First-principles data

With HISS, we obtain for AlGaPdRu (#47) (lattice parameters set to RuPdZnGa values) a calculated Eg of 0.00 eV.

With DFT-PBEsol, we obtain for ordered GdAs₀.₂Sb₀.₈ (#139) a calculated Eg of 0.00 eV.

With HSEsol, we obtain for ordered Ge₀.₇₅Si₀.₂₅ (#156) a calculated Eg of 0.61 eV.

With GW (G₀W₀@HSE06), we obtain for Li₃SSbSe₃ (#8) a calculated Eg of 3.53 eV.

With DFT-HSE06, we obtain for FHLa₂SSe (#187) (superlattice with 2/2 periodicity) a calculated Eg of 2.77 eV.

Calculations on Mg₂RaS₂Te (#71) (lattice parameters set to RaMg₂SeS₂ values) with DFT-r2SCAN yield a calculated Eg of 1.83 eV.

Calculations on Ir₂MoTiY (#119) with DFT-HSE06 yield a calculated Eg of 0.00 eV.

Calculations on Lu3ScB8 (P6/mmm) (+2% biaxial strain in the (11-20) plane, other dimensions held) with DFT-HSE06 yield a calculated Eg of 0.00 eV.

With DFT-HSE06, we obtain for double perovskite La₂NaO₆Ta ((010)-plane biaxial strain: -1.6%) a calculated Eg of 5.66 eV.

With SCAN+rVV10, we obtain for Hf2ZrS4Te2 (P3m1) a calculated Eg of 0.00 eV.

Calculations on Au₂SbSn (#166) ((112̄0)-plane biaxial strain: +1.5%) with DFT-HSE06 yield a calculated Eg of 0.00 eV.

With TPSSh, we obtain for Mg₂Se₄TeZn₃ (#44) a calculated Eg of 2.11 eV.

Calculations on HfSb₂ (#140) with HSEsol yield a calculated Eg of 0.00 eV.

With B3PW91, we obtain for Be₃HgTe₄ (#215) a calculated Eg of 2.15 eV.

Calculations on F₄InLi (#65) (lattice parameters set to LiGaF₄ values) with HSE12 yield a calculated Eg of 7.63 eV.

With GW (G₀W₀@r2SCAN), we obtain for Br₆PbRbTl (#149) ((112̄0)-plane biaxial strain: +1.5%) a calculated Eg of 3.40 eV.